Simulation summary

| Crystal | Space group | System | Functional | Remark | Result |
|---|---|---|---|---|---|
| Mg2SnSiP4 | I-4 | neutral point defect V_P, P-rich | r2SCAN meta-GGA | - | unrelaxed defect formation energy 3.00 eV; total magnetic moment change ΔM 1 μ_B |
| Y6Ge3SeS2 | C2/m | neutral point defect V_Ge, site 4i at 0.33 0 0.67, Ge-rich | r2SCAN meta-GGA | - | unrelaxed defect formation energy 2.23 eV |
| alpha-LiFeO2-type LiInO2 | - | neutral point defect V_Li, Li-rich | r2SCAN meta-GGA | - | unrelaxed defect formation energy 5.38 eV |
| Ba2AgZn4Ga3 | P-4m2 | neutral point defect V_Ga, site 2g at 0 0.5 0.63, Ga-rich | r2SCAN meta-GGA | - | unrelaxed defect formation energy 1.60 eV; total magnetic moment change ΔM 0.0 μ_B |
| La6Pd13Zn4 | Im-3m | neutral Pd vacancy, site 2a at 0 0 0, Pd-rich | r2SCAN meta-GGA | - | unrelaxed defect formation energy 1.79 eV; total magnetic moment change ΔM 0.0 μ_B |
| RbUO2(NO3)3 | R-3c | neutral O vacancy, site 18e at 0.44 0 0.25, O-rich | r2SCAN meta-GGA | - | unrelaxed defect formation energy 1.31 eV; total magnetic moment change ΔM 0.0 μ_B |
| witherite (BaCO3) | Pnma | neutral point defect V_O, site 8d at 0.08 0.04 0.82, O-rich | r2SCAN meta-GGA | - | unrelaxed defect formation energy 5.02 eV; total magnetic moment change ΔM 0.0 μ_B |
| cubic CuSe2 | - | neutral point defect V_Se, Se-rich | r2SCAN meta-GGA | - | unrelaxed defect formation energy 1.31 eV; total magnetic moment change ΔM 0.0 μ_B |
| Mg3TiNi2 | Fd-3m | neutral Mg vacancy, Mg-rich | r2SCAN meta-GGA | - | unrelaxed defect formation energy 2.18 eV; total magnetic moment change ΔM 0.0 μ_B |
| Mo5Ge3 | I4/mcm | neutral point defect V_Mo, site 4b at 0 0.5 0.25, Mo-rich | r2SCAN meta-GGA | - | unrelaxed defect formation energy 1.35 eV; total magnetic moment change ΔM 0.0 μ_B |
| rock-salt LaSe | - | neutral point defect V_Se, Se-rich | r²SCAN+rVV10 | - | unrelaxed defect formation energy 5.18 eV |
| SrCaSi | Pnma | neutral point defect V_Si, Si-rich | r2SCAN meta-GGA | - | unrelaxed defect formation energy 2.99 eV |
| LiPmSmZn | P4mm | neutral point defect V_Li, Li-rich | r2SCAN meta-GGA | - | unrelaxed defect formation energy 0.82 eV; change in total magnetization ΔM (4f moments not counted) 0.4 μ_B |
| GeSb4S7 | P21/m | neutral Sb vacancy, site 2e at 0.56 0.25 0.61, Sb-rich | r²SCAN+rVV10 | ends as S on Sb's site beside a vacancy of S | unrelaxed defect formation energy 3.60 eV; total magnetic moment change ΔM 1 μ_B |
| cubic BP | - | neutral point defect V_P, P-rich | r2SCAN meta-GGA | - | unrelaxed defect formation energy 6.49 eV; total magnetic moment change ΔM 1 μ_B |
| A15 Nb3Al | Pm-3n | neutral Al vacancy, Al-rich | r2SCAN meta-GGA | - | unrelaxed defect formation energy 4.05 eV; total magnetic moment change ΔM 0.0 μ_B |